First-principles data

We ran r²SCAN on the point defect V_O^0 (site 2 of 3) in CuB2SnO6 (P-1) (30-atom supercell) and found that its total spin moment m_s of the cell is 1 μ_B and its maximum site-projected spin moment is 0.502 μ_B.